First-principles data

Cu (copper) in Fm-3m, #225, random distribution of Al on the Cu sublattice, defect-to-lattice-site ratio 5.8:100 by LDA on PBEsol geometries → electronic density of states at the Fermi energy, N(EF) 0.29 states/(eV atom)
WC in P-6m2, randomly placed C vacancies, 11.8 per 100 lattice sites, or 24% of the C sites by LDA on PBEsol geometries → electronic density of states at the Fermi energy, N(EF) 0.39 states/(eV atom)
RhAl (rhodium aluminide) in Pm-3m, #221, isolated [110] nanowire with a diameter of 0.49 nm, made, 6 atoms/cell, cell formula Al3Rh3 by PBEsol on rescaled r2SCAN geometries → smeared DOS at EF (Fermi level inside the gap) 0.0512 states/(eV atom)
Ir (iridium) in Fm-3m, #225, H atoms dispersed at random in the lattice interstices, defect-to-lattice-site ratio 5.8:100 by LDA on PBEsol geometries → electronic density of states at the Fermi energy, N(EF) 0.84 states/(eV atom)